DFT results

We ran DFT (PBEsol) on the point defect Sn(As) in monoclinic Pd2AsTe (P21/c) (1 of 8 replaced) and found that its substitution energy E_sub is -0.43 eV.
We ran N12-SX on tetragonal Mg2SnSiP4(100) surface (I-4) (5.8 Å thick layer) and found that its ionization energy is 5.13 eV.
When the point defect Li(Ta) in trigonal TaSi2 (P3212) (1 of 9 replaced) is calculated with DFT (PBEsol), the DOS within ~0.4 eV of EF is 0.278 states/eV per atom.
When the point defect Cl(F) in elpasolite Rb2NaTiF6 (1 of 24 replaced) is calculated with r2SCAN meta-GGA (remark: doubtful: the cells may differ in a second way, such as a distortion that only some of them made, so their differences needn't come from the stated change), the substitution energy E_sub is 1.75 eV.
We ran HISS on the neutral point defect V(Ti) (site 1 of 2) in rhombohedral Ti6NbMoC4 (R3m) (periodic cell with 24 atoms) and found that its DOS within ~0.4 eV of EF is 0.415 states/eV per atom.
When the neutral point defect Au(S) (3-fold site) in orthorhombic V2AuS4 (Imm2) (35-atom supercell, elemental reference states) is calculated with r2SCAN meta-GGA, the formation enthalpy is 2.19 eV.
When the point defect In(Si) in tetragonal Hf2Si (I4/mcm) (1 of 8 replaced) is calculated with r2SCAN meta-GGA, the substitution energy E_sub is 2.40 eV.
When monoclinic WSb2S(010) surface (C2/m) (4.8 Å thick layer) is calculated with r²SCAN+SOC, the ionization energy is 4.37 eV.
When the point defect O(F) (next to 2 Co) in weberite-type Ag2CoAlF7 (1 of 28 replaced) is calculated with r²SCAN+rVV10, the computed maximum gap around the Fermi energy is 0.440 eV and the computed energy gap between occupied and unoccupied states is 0.440 eV.
We ran SG4 on Ti4CuSi4 (C2/m) and found that its DOS within ~0.2 eV of EF is 0.504 states/eV per atom.
We ran DFT-LDA on monoclinic AgInZrTe3(010) surface (P21/m) (6.1 Å thick layer) (remark: doubtful: it includes the strain energy of another functional's geometry) and found that its γ_surf is 0.58 J/m^2.
When ScAg3As2O7N (Cm) (far pair) is calculated with DFT-LDA, the computed energy gap between occupied and unoccupied states is 0.000 eV.
When a nanosheet of SnTeS4 is calculated with rev-vdW-DF2, the computed maximum gap around the Fermi energy is 0.845 eV and the computed energy gap between occupied and unoccupied states is 0.845 eV.
We ran r2SCAN meta-GGA on orthorhombic ordered In0.875Ga0.125Sb (Pmm2) and found that its lattice parameter a is 4.603 Å, its cell length b is 9.213 Å and its length of lattice vector c is 12.99 Å.
We ran r²SCAN+SOC on the (101) surface of K2OsO2Cl4 (I4/mmm) (21.7 Å film) and found that its ionization energy is 6.37 eV.
When V3CoNi2Si3 (P3m1) is calculated with r²SCAN+rVV10, the cell volume per atom is 13.3 Å^3/atom.
We ran BEEF-vdW on the (001) surface of ScAu2Si (Cmcm) (13.9 Å film) (remark: doubtful: it includes the strain energy of another functional's geometry) and found that its γ_surf is 1.30 J/m^2.
When Sn substituting for In (site 2 of 4) in In4Ga2AsSb5 (P3m1) (1 in 12) is calculated with MACE-MPA-0 (machine-learned potential), the substitution energy E_sub is 0.47 eV.
We ran optB86b-vdW on rhombohedral MnFeIrAl (R3m) (remark: doubtful) and found that its DOS within ~0.4 eV of EF is 0.684 states/eV per atom and its maximum local spin moment is 2.769 μB.
We ran r²SCAN+D3(BJ)+SOC on a nanosheet of rhombohedral MoSSe (R3m) (2 monolayers) and found that its effective mass of electrons is 0.48 m_0.
When cubic In15FeP16 (I-43m) is calculated with DFT (PBEsol) (remark: doubtful: the moment doesn't fit the electron count, so bands are partly filled on this k-mesh), the maximum local spin moment is 2.811 μB.
We ran DFT (PBEsol) on the (100) surface of Sr2MgBi2 (Cmc21) (4.9 Å film) and found that its γ_surf is 0.67 J/m^2.
When Mo substituting for W in WFeCo2 (P4/mmm) (1 in 8) is calculated with HSE06 hybrid DFT, the substitution energy E_sub is 0.30 eV.
We ran HSE06 hybrid DFT on tetragonal Ti3RuPd4(110) surface (P4/mmm) (4.5 Å thick layer) (remark: doubtful: it includes the strain energy of another functional's geometry) and found that its γ_surf is 1.82 J/m^2.